Q: What does DFT-PBEsol give for Ni$_{2}$CoRu (R$\bar{3}$m)?
A: The density is 10.17 g/cm³, the mean distance to the nearest neighbour is 2.475 Å, the lattice constant a is 2.535 Å, the lattice constant c is 24.42 Å and the mean distance from the Ru site to its 12 nearest neighbours is 2.546 Å.

Q: What does DFT-PBE give for AlGaSe$_{3}$ (C2/m)?
A: The density is 4.802 g/cm³, the mean distance to the nearest neighbour is 2.467 Å, the lattice constant a is 16.46 Å, the lattice constant b is 3.853 Å, the lattice constant c is 7.462 Å and the β of the conventional cell is 102.8 °.